{"compound": "Sc₂AsSb (110)", "space_group": "P4/mmm", "system": "11.2 Å thick film", "method": "r2SCAN", "ionization energy [eV]": 4.41}
{"compound": "Al₃AsSb₂ (100)", "space_group": "I-4m2", "system": "6.4 Å thick film", "method": "HSE06", "ionization energy [eV]": 5.32}
{"compound": "SrMgZn2Si2", "space_group": "P-3m1", "system": "(11-20) surface, 8.4 Å film", "method": "HSE06", "ionization energy [eV]": 3.47}
{"compound": "TlCs₂As (010)", "space_group": "Amm2", "system": "5.6 Å thick film", "method": "r2SCAN", "ionization energy [eV]": 1.59}